DFT results

r²SCAN predicts that cubic Al$_{16}$Rh$_{7}$Hf$_{6}$ [#225] has an electron occupation of the 5d subshell per hafnium atom of 3.1, a normalized first moment of the occupied Hf 5d projected density of states about E$_{F}$ of -1.85 eV, an electron occupation of the 4d subshell per rhodium atom of 8.5, a normalized first moment of the occupied Rh 4d projected density of states about E$_{F}$ of -3.07 eV, an electron occupation of the 3p subshell per aluminum atom of 2.2 and a normalized first moment of the occupied Al 3p projected density of states about E$_{F}$ of -3.63 eV. r2SCAN+rVV10 gives orthorhombic BiCdBa$_{2}$Sb [#36] an average electron effective mass of 0.18 m_0.